First-principles data

Within DFT-r2SCAN, monoclinic ordered In$_{0.8}$Al$_{0.2}$P$_{0.8}$Sb$_{0.2}$ in Cm is found to have a formation enthalpy of -0.35 eV per atom.
A neutral Ga-on-Sb antisite (site 3 of 5) in Ga5Al3Sb8 in Amm2 (32-atom cell, from the pure elements) was studied in r2SCAN+D4, where its formation energy E$_f$ equals 1.92 eV.
Within DFT-HSE06, the neutral point defect Al$_{\mathrm{Ti}}$ (site 4 of 5) in trigonal Al$_2$Cu$_3$Ti$_5$ in P3m1 (40-atom supercell) is found to have a mean density of states in a window of roughly ±0.4 eV centred on E$_F$ of 0.513 states/eV per atom.
Within r2SCAN+D3(BJ), monoclinic Ca$_2$Cu$_2$Ga(100) surface in C2/c (13.7 Å thick) is found to have a work function φ of 2.52 eV.
The neutral point defect Rb$_{\mathrm{i}}$ in monoclinic KRbSe$_5$ in Cm (28-atom supercell) was studied in r2SCAN+D3(BJ), where its calculated E$_{LUMO}$ − E$_{HOMO}$ equals 0.000 eV.
The point defect Si$_{\mathrm{Sb}}$ (site 5 of 5) in rhombohedral ordered In$_{0.25}$Al$_{0.75}$As$_{0.375}$Sb$_{0.625}$ in R3m (1 out of 15) was studied in DFT-PBEsol (remark: doubtful: it relaxed to a cell whose proportions differ from the given one's by over 8%), where its energy of substitution equals 0.96 eV.
tetragonal Co$_2$NiPt in I4/mmm was studied in PET-OMat-S (machine-learned potential) (remark: without LO-TO splitting), where its highest phonon wavenumber at q = 0 (without LO–TO splitting) equals 241 cm-1.
A neutral N vacancy in Mo2AlN in P63/mmc (32-atom cell) was studied in DFT-r2SCAN, where its mean density of states in a window of roughly ±0.4 eV centred on E$_F$ equals 0.611 states/eV per atom.
In the lab, bulk RuP4 (r, CdP4 type, P21/c) shows a band gap of 0.38 eV (powder, 300 to 500 K, thermal gap, twice the resistivity activation energy, resistivity vs temperature). monoclinic ruthenium tetraphosphide(010) surface (4.7 Å thick) was studied in DFT-HSE06, where its calculated min. direct gap equals 1.006 eV.
Within vdW-DF2, TaNbCu3Al3 in P4mm is found to have a mean density of states in a window of roughly ±0.4 eV centred on E$_F$ of 0.612 states/eV per atom.
tetragonal Ga$_3$PtZr$_4$ in P4/mmm was studied in DFT-PBEsol, where its calculated band-gap energy equals 0.00 eV.
The (11-20) surface of Au2AgZn in R-3m (5.8 Å film) was studied in DFT (LDA), where its mean density of states in a window of roughly ±0.2 eV centred on E$_F$ equals 0.385 states/eV per atom.
Within DFT-r2SCAN, the point defect Mo$_{\mathrm{V}}$ in monoclinic Ge$_3$Ti$_4$V in C2/c (1 out of 4) is found to have a lattice parameter along the a axis of 11.11 angstrom, a b of 9.918 angstrom, a lattice parameter c of 5.019 angstrom, a mean dopant–neighbour distance over the 6 closest atoms of 2.568 angstrom and a volume change per atom of 0.479 %.
The point defect Fe$_{\mathrm{Ti}}$ in Ruddlesden-Popper strontium orthotitanate in I4/mmm (1 out of 5) was studied in B3LYP, where its calculated E$_{LUMO}$ − E$_{HOMO}$ equals 3.431 eV, its total magnetic moment per cell equals 2 μB and its largest local spin magnetic moment μ$_{spin}$ equals 1.852 μB.
Within HISS, orthorhombic Pd$_4$Sn(100) surface in Fdd2 (9.6 Å thick) (remark: doubtful: the cells may differ in a second way, such as a distortion that only some of them made, so their differences needn't come from the stated change) is found to have a mean density of states in a window of roughly ±0.2 eV centred on E$_F$ of 0.323 states/eV per atom.
monoclinic ordered BaLaSi$_{1.5}$Ge$_{0.5}$ in Cm was studied in DFT-PBEsol, where its calculated band-gap energy equals 0.00 eV.